Calculated properties

With r2SCAN+rVV10, we obtain for tetragonal P42/nmc HfO2 with Sn substituting 12.5% of the cations (stress-free, one quasi-random Hf28Sn4O64 cell) (remark: the tetragonal cell is distorted, and is tetragonal only on average) a cell volume normalized per cation site of 33.46 Å³.
Calculations on Cr on La's site in hexagonal La2O3 (P-3m1) (in its lowest form at each charge) with HSE06 hybrid DFT (remark: not checked against measurements) yield a trap level Et − Ev (0/-1) of 3.01 eV, a rate of change with pressure of ET − EV for the (0/-1) level of 7 meV/GPa and a ∂(E_CBM − ε(0/-1))/∂P of -2 meV/GPa.
Calculations on a defect pair of a Li-on-Zn substitution and a N-on-O substitution in wurtzite ZnO (charge -1, C3v symmetry, local vibrational mode: the 2nd highest of 4, 2-fold degenerate, in a phonon gap) with PBEsol at r2SCAN's lattice (remark: its lab check passed, but had no case like this) yield a harm. freq. of 329 1/cm.
Calculations on hexagonal WC (P-6m2, No. 187) (WC-type structure, in tension along [10-10], other stresses relaxed) with r2SCAN meta-GGA yield a transverse strain ε_[-12-10] under an applied tensile strain of 1% of -0.3 %, a transverse strain ε_[-12-10] under an applied tensile strain of 2.5% of -0.6 %, a transverse strain ε_[-12-10] under an applied tensile strain of 5% of -1.2 %, a transverse strain ε_[-12-10] under an applied tensile strain of 7.5% of -1.7 %, a transverse strain ε_[-12-10] under an applied tensile strain of 10% of -2.0 % and a transverse strain ε_[-12-10] under an applied tensile strain of 12.5% of -2.3 %.
Calculations on F-43m GaAs containing 3.4×10²⁰ cm⁻³ of Ge_Ga defects (1.56% of Ga sites) (periodic array of neutral dopants, at the undoped r2SCAN lattice, no spin-orbit coupling) with r2SCAN meta-GGA (remark: the same calculation in HSE06 missed its lab check) yield a calculated band gap change of the undoped host at the same electron concentration in a jellium background of -0.002 eV.
With LC-ωPBE-D3(BJ)/SMD//B3LYP-D4, we obtain for the aqueous cleavage of the Hf-O bond of Hf(OH)3-OHf(OH)3 (a cluster model of HfO2) by two HF (3 further explicit waters, etchant at 1 mol/L, its parts already together, a path on which the metal first binds the new group) (remark: this method missed its lab check; the metal has fewer neighbors than in many solids, so may react far more easily than its film; the metal may hold too few waters; ωB97M-V's barriers on metals are below measured ones; forms with a further bridge, which can be much lower, were left out) a Gibbs free energy barrier at 25 °C (largest rise from the reactants or any preceding minimum) of 60.9 kJ mol⁻¹ and a per-bond log10 TST rate (rate in s⁻¹) for 1 M preassociated etchant at T = 25 °C of 2.1.
Calculations on a C atom (in C8H11O2Si; bonded to 2 C and Si) of the adsorbed product of the step N-H* + SiPh(OMe)3 → N-SiPh(OMe)2* + MeOH on β-Si3N4(0001) surface with 6.0 NH2 and 6.0 NH groups per nm² (coverage 0.67 per nm²) with PBEsol ΔSCF on r2SCAN+rVV10 geometries (remark: not checked against measurements; the product may have lower forms) yield a core-level C 1s binding-energy shift (relative to C bonded to 2 C and Si in gaseous SiPh(OMe)3) of -1.16 eV.
With r2SCAN meta-GGA, we obtain for the C54 TiSi2 (011) twin boundary with Mo substituting for Si (0.88 solute atoms per nm², with a the shortest axis and c the longest) (remark: not checked against measurements) a lowest segregation energy relative to the same kind of site in bulk TiSi2 (negative if bound) of -0.36 eV.
With a mean-field microkinetic model on rev-vdW-DF2 (worse than guessing on published processes), we obtain for Rh thermal ALD process [RhCl(CO)2]2/(CH3)2NNH2 on Rh(111) (doses: 10 Pa for 2 s then 100 Pa for 10 s, with 5 s purges) (remark: this model missed its lab check; the model has no sink for the precursor's carbon, so any that stays limits growth; no growth of Rh, with solid C favoured; that may be false, as this functional puts deposition too far uphill; not yet steady) a net Rh loading per cycle at T = 100 °C of 0.00 atoms/nm².
With CCSD(T)//ωB97X-D3(BJ), we obtain for the gas-phase dissociative ionization e⁻ + SiH2(OMe) → SiH2 + OCH3⁺ (rearranged) + 2 e⁻ (remark: not checked against measurements) a minimum energy thermochemically required for the reaction at 0 K of 10.86 eV.
Calculations on interstitial F in zinc blende Si0.5Ge0.5 (an ordered alloy, net spin 0 μB at charge +1 and 1 μB at charge 0) with HISS (remark: the same atoms are lower as another defect; one charge is never the lowest (negative U); such barriers missed their lab check, and real ones can be far lower) yield a ΔEb for hole capture, q = 0 (classical, from potential energy curves along the configuration coordinate) of 0.50 eV.
With rev-vdW-DF2, we obtain for Ir(acac)3 on the B-covered Ir(111) surface (B coverage 23.6 nm⁻²) (1.61 nm² cell, acac: acetylacetonate) (remark: this method missed its lab check on clean surfaces; the search may have missed a lower arrangement of the layer) an adsorbate binding energy (negative = attractive) of -1.70 eV and an E_ads − E_ads(clean surface), positive if weaker of 0.52 eV.
Calculations on an H that isn't a hydroxyl's at an O vacancy holding one H (charge 0; with one electron trapped on metals) in reduced-density amorphous InGaZnO4 (ρ = 5.53 g cm⁻³) with HSE06 on r2SCAN geometries (remark: not checked against measurements; a learned potential made the glass; such forms are almost never the stable ones; some sites may ionize in a larger cell) yield an isotropic ¹H hyperfine coupling (mean over the 3 sites where it's bonded to 1 In and 1 Zn) of 83 MHz.
With PBE0-D3(BJ)//ωB97X-D3(BJ), we obtain for the gas-phase dissociation SiCl4(PMe3) → SiCl4 + PMe3 (remark: not checked against measurements) a bond dissociation energy at 0 K of 0.34 eV.
With PW6B95-D3(BJ)//ωB97X-D3(BJ), we obtain for the gas-phase protolysis Rh(Me-amd)(CO)2 + HCOOH → Rh(HCOO)(CO)2 + HMe-amd (HMe-amd: N,N'-dimethylacetamidine, Me-amd: N,N'-dimethylacetamidinate) (remark: the same calculation in ωB97M-V missed its lab check on activation energies; the saddle lies below the separated products) an enthalpy barrier at 298 K with respect to the free reactants on the singlet potential energy surface of 8.2 kJ mol⁻¹.
With LAK on r2SCAN geometries, we obtain for an O atom (bonded to 1 In and 3 Ga; 2.34 Å from the defect) at an O vacancy holding one H (charge +1; as H on metal; the missing O was bonded to 1 In and 3 Ga; nearest metals Ga at 2.1 Å, Ga at 2.1 Å, In at 2.2 Å, Ga at 2.4 Å and Ga at 3.2 Å) in amorphous In-Ga oxide (In:Ga = 1:2) (remark: such values missed their lab check; a learned potential made the glass) a ¹⁷O quadrupole coupling C_Q (eQV_zz/h) of 2.96 MHz.